{"formula": "trigonal Mg2Ni12P7", "sg": "P-3", "xc": "DFT (r2SCAN)", "reflectivity for light of wavelength 450 nm [%]": 44, "reflectivity for light of wavelength 550 nm [%]": 51, "reflectivity for light of wavelength 633 nm [%]": 52, "reflectivity for light of wavelength 650 nm [%]": 52}
{"formula": "hexagonal Hf2PdP2", "sg": "P63/mmc", "xc": "DFT (r2SCAN)", "reflectivity for light of wavelength 450 nm [%]": 49, "reflectivity for light of wavelength 550 nm [%]": 49, "reflectivity for light of wavelength 633 nm [%]": 51, "reflectivity for light of wavelength 650 nm [%]": 51}